crystal; system; method; remark; binding energy of occupied level 6, counted from the highest, with levels of like energy grouped [eV]
gaseous SiH(SH); name: hydrido(sulfanyl)silicon; G0W0@ωB97X-D3(BJ)//ωB97X-D3(BJ); not checked against measurements; 23.0